With rev-vdW-DF2, we obtain for MgSn3O4 (I4mm, No. 107) a volume of 17.5 Å³ per atom.